Computed values

Ba4Ti3O10 (space group I4/mmm)
functional: DFT (r2SCAN)
remark: has imaginary modes
most imaginary phonon frequency: -203 cm-1
highest phonon frequency: 738 cm-1
highest longitudinal phonon frequency at gamma: 652 cm-1

BiNiON (space group P4/nmm)
functional: DFT (r2SCAN)
remark: has imaginary modes
most imaginary phonon frequency: -17 cm-1
highest phonon frequency: 552 cm-1

InVMo2O8 (space group P-3m1)
functional: r2SCAN+U
remark: has imaginary modes
most imaginary phonon frequency: -50 cm-1
highest phonon frequency: 969 cm-1

Han purple (BaCuSi2O6) (space group I4/mmm)
functional: DFT (r2SCAN)
remark: has imaginary modes
most imaginary phonon frequency: -94 cm-1
highest phonon frequency: 1154 cm-1
highest longitudinal phonon frequency at gamma: 1154 cm-1

cubic perovskite potassium cadmium trifluoride
functional: DFT (r2SCAN)
remark: has imaginary modes
most imaginary phonon frequency: -98 cm-1
highest phonon frequency: 526 cm-1
highest longitudinal phonon frequency at gamma: 501 cm-1

Ag3PS4 (silver orthothiophosphate) (space group P-43n)
functional: DFT (r2SCAN)
remark: has imaginary modes
most imaginary phonon frequency: -9 cm-1
highest phonon frequency: 526 cm-1

SrNi3Pd4O12 (space group Im-3)
functional: r2SCAN+U
remark: has imaginary modes
most imaginary phonon frequency: -146 cm-1

SrAgGe2O6 (space group C2/c)
functional: DFT (r2SCAN)
remark: has imaginary modes
most imaginary phonon frequency: -49 cm-1
highest phonon frequency: 871 cm-1
highest longitudinal phonon frequency at gamma: 869 cm-1

Ba3Ru2IrO9 (space group R-3m)
functional: DFT (r2SCAN)
remark: has imaginary modes
most imaginary phonon frequency: -30 cm-1

Ba3SnSb2O9 (space group P-3m1)
functional: DFT (r2SCAN)
remark: has imaginary modes
most imaginary phonon frequency: -510 cm-1

Hf3Al3C5 (space group P6_3/mmc)
functional: DFT (r2SCAN)
remark: has imaginary modes
most imaginary phonon frequency: -56 cm-1
highest phonon frequency: 871 cm-1

tetragonal strontium hafnium oxide
functional: DFT (r2SCAN)
remark: has imaginary modes
most imaginary phonon frequency: -74 cm-1
highest phonon frequency: 830 cm-1

Ba2CrNbS6 (space group C2/m)
functional: DFT (r2SCAN)
remark: has imaginary modes
most imaginary phonon frequency: -20 cm-1
highest phonon frequency: 424 cm-1

SrZrSiO5 (space group C2/c)
functional: DFT (r2SCAN)
remark: has imaginary modes
most imaginary phonon frequency: -30 cm-1
highest phonon frequency: 986 cm-1
highest longitudinal phonon frequency at gamma: 978 cm-1

ZnAu2SiTe4 (space group I-42m)
functional: r2SCAN+rVV10
remark: has imaginary modes
most imaginary phonon frequency: -11 cm-1

Ba3Sb2O8 (space group R-3m)
functional: DFT (r2SCAN)
remark: has imaginary modes
most imaginary phonon frequency: -54 cm-1
highest phonon frequency: 813 cm-1
highest longitudinal phonon frequency at gamma: 813 cm-1